Computed values

| compound | space group | system | functional | remark | result |
|---|---|---|---|---|---|
| Ga5Al3N7Sb | P3m1 | - | DFT (r2SCAN) | - | ρ 5.154 g cm⁻³; average nearest-neighbor distance 1.965 Å; lattice constant a 3.151 Å; c lattice constant 24.34 Å; ⟨d⟩ from the Sb site to its 4 NNs 3.038 Å |
| TiAgAl | P6_3/mmc | - | DFT (r2SCAN) | - | ρ 6.136 g cm⁻³; average nearest-neighbor distance 2.674 Å; lattice constant a 4.459 Å; c lattice constant 5.744 Å; ⟨d⟩ from the Ag site to its 11 NNs 2.832 Å |
| NaLiAg2Sr2S4 | Cm | - | DFT (r2SCAN) | - | ρ 4.085 g cm⁻³; average nearest-neighbor distance 2.678 Å; lattice constant a 15.81 Å; unit-cell parameter b 4.297 Å; c lattice constant 7.447 Å; conventional-cell β 118.1 ° |
| ordered Al0.2Ga0.8N | I4/m | - | DFT (r2SCAN) | - | ρ 6.816 g cm⁻³; average nearest-neighbor distance 2.068 Å; lattice constant a 6.618 Å; c lattice constant 4.181 Å; ⟨d⟩ from the Al site to its 6 NNs 2.063 Å |
| ordered Lu2Te0.5S2.5 | Pm | - | hybrid DFT (HSE06) | - | ρ 6.364 g cm⁻³; average nearest-neighbor distance 2.655 Å; lattice constant a 6.785 Å; unit-cell parameter b 3.951 Å; c lattice constant 9.815 Å; conventional-cell β 101.6 ° |
| ordered Na0.5Li0.5BeSb | P-3m1 | - | DFT-PBEsol | - | ρ 4.157 g cm⁻³; average nearest-neighbor distance 2.628 Å; lattice constant a 4.129 Å; c lattice constant 7.887 Å; ⟨d⟩ from the Sb site to its 3 NNs 2.477 Å |
| SrMnGe | P4/nmm | - | DFT-PBEsol | - | ρ 5.015 g cm⁻³; average nearest-neighbor distance 2.661 Å; mean nearest-neighbour (NN) distance of germanium for a coordination number of 4 2.418 Å |
| SSe2 | P4_12_12 | - | DFT (r2SCAN) | - | ρ 3.941 g cm⁻³; average nearest-neighbor distance 2.491 Å; lattice constant a 6.696 Å; c lattice constant 7.143 Å; ⟨d⟩ from the S site to its 4 NNs 2.512 Å |
| ordered Cd0.2Zn0.8S0.2Se0.8 | I-4m2 | - | DFT (r2SCAN) | - | ρ 5.172 g cm⁻³; average nearest-neighbor distance 2.446 Å; lattice constant a 4.019 Å; c lattice constant 28.69 Å; ⟨d⟩ from the Zn site to its 4 NNs 2.433 Å |
| ordered Al0.5In0.5P0.5As0.25Sb0.25 | P1 | - | hybrid DFT (HSE06) | - | ρ 4.405 g cm⁻³; average nearest-neighbor distance 2.470 Å; lattice constant a 5.905 Å; unit-cell parameter b 5.909 Å; c lattice constant 7.158 Å; mean nearest-neighbour (NN) distance of indium for a coordination number of 4 2.643 Å |
| TiMn2Ga | Fm-3m | +2.4% biaxial strain parallel to (001) | DFT (r2SCAN) | doubtful | ρ 6.467 g cm⁻³; average nearest-neighbor distance 2.668 Å; minimum distance from Ga to its nearest neighbors 2.668 Å; maximum distance from Ga to its first-shell neighbors 2.668 Å; strain perpendicular to the (001) plane -2.231 % |
| ordered Al0.5In1.5O3 | R3 | - | DFT (r2SCAN) | - | ρ 6.735 g cm⁻³; average nearest-neighbor distance 1.994 Å; lattice constant a 5.327 Å; c lattice constant 14.07 Å; ⟨d⟩ from the Al site to its 6 NNs 1.948 Å |